DFT results

At the scalar-relativistic Hartree-Fock level, an isolated pair of neutral Ba and Tl atoms (lowest electronic state found, head-on collision, by centre-of-mass energy) (remark: not checked against measurements) shows a r_min(E = 300 eV) of 1.060 angstrom, a r_min(E = 1000 eV) of 0.794 angstrom and a r_min(E = 3000 eV) of 0.581 angstrom.

At the scalar-relativistic LDA level, an isolated pair of neutral Tc and Ag atoms (lowest electronic state found, head-on collision, by centre-of-mass energy) (remark: not checked against measurements) shows a r_min(E = 1000 eV) of 0.693 angstrom and a r_min(E = 3000 eV) of 0.4939 angstrom.